Computed values

Calculations on the Ta-decorated Σ5(001) twist GB in fcc-Rh (replacing Rh, 1.38 solute atoms per nm²) with DFT-r2SCAN yield a shortest Ta–Rh interatomic distance of 2.63 angstrom, a Bader charge on the tantalum solute of 1.63 e and an increase in normal expansion over the pure, solute-free grain boundary of 0.02 angstrom.